Computed values

Fe2NiKBr8 (space group P1) / r2SCAN+U+rVV10 / magnetisation μ_0M 0.23 T
Ag3BO3 (space group P63/mmc) / r2SCAN+rVV10 / ħω_p 0.93 eV / rms Fermi velocity ⟨v_F²⟩^(1/2) 2.12 ×10⁵ m/s / ρ_0 × λ 193 ×10⁻¹⁶ Ω m² / ω_p,min 0.84 eV / largest intraband plasma frequency 0.97 eV / product of resistivity and electron mean free path along the most favourable axis 161 ×10⁻¹⁶ Ω m²
C10H12INO6S (space group P1) / r2SCAN+rVV10 / nearest-neighbour H–N distance 1.03 Å / nearest-neighbour C–H distance 1.08 Å / nearest-neighbour C–O distance 1.22 Å / nearest-neighbour spacing d(C–C) 1.39 Å / nearest-neighbour O–S distance 1.44 Å / nearest-neighbour H–O distance 1.75 Å
Sr2YPd4Sn3 (space group P-4m2) / DFT (r2SCAN) / worst-axis resistivity scaling figure of merit ρ_0 × λ 59.5 ×10⁻¹⁶ Ω m²
GaKFr2Cl6 (space group Fm-3m) / r2SCAN+rVV10 / K 3p orbital occupancy per atom 6.0 / normalized first moment of the occupied K 3p projected density of states about the VBM -11.30 eV / Ga 4s orbital occupancy per atom 0.9 / normalized first moment of the occupied Ga 4s projected density of states about the VBM -7.01 eV / Ga 4p orbital occupancy per atom 1.6 / Cl 3p orbital occupancy per atom 5.6
Sc6SiS5 (space group C2/m) / DFT (r2SCAN) / interband part of Im ε(ω) at a photon energy of 0.5 eV 33 / interband part of Im ε(ω) at a photon energy of 0.75 eV 9.0 / interband part of Im ε(ω) at a photon energy of 1 eV 3.7 / interband part of Im ε(ω) at a photon energy of 1.25 eV 2.3 / interband part of Im ε(ω) at a photon energy of 1.5 eV 1.8 / interband part of Im ε(ω) at a photon energy of 2 eV 3.6
AlIn2Hf6 (space group P-62m) / DFT (r2SCAN) / absorption cross section per unit volume of a small sphere in water from 400 to 700 nm 18 μm²/μm³ / absorption cross section per unit volume of a small sphere in water from 700 to 1350 nm 5.7 μm²/μm³
PtFeV6 (space group Pm-3) / DFT (r2SCAN) / ħω_p 2.70 eV / rms Fermi velocity ⟨v_F²⟩^(1/2) 2.37 ×10⁵ m/s / ρ_0 × λ 17.3 ×10⁻¹⁶ Ω m²
VHfLa2N5 (space group Cmc21) / DFT (r2SCAN) / energy above hull (E_hull) 23 meV per atom / cohesive energy 6.36 eV per atom / density 7.42 g/cc / formation energy per atom including spin-orbit coupling -1.603 eV per atom
AuAgSc3 (space group Cmcm) / DFT (r2SCAN) / average Sc Bader charge 1.27 e / average Ag Bader charge -1.47 e / average Au Bader charge -2.11 e
Ga2PdMg4 (space group Cmmm) / DFT (r2SCAN) / DOS at the Fermi level 0.26 per eV per atom
ZnCaRbCl5 (space group C2/c) / r2SCAN+rVV10 / energy separation ΔE to the next valence band 0.00 eV